With r2SCAN, we obtain for Ag replacing Ga in wurtzite gallium nitride (charge state -2) an Ag off-site displacement Δr of 0.09 Å.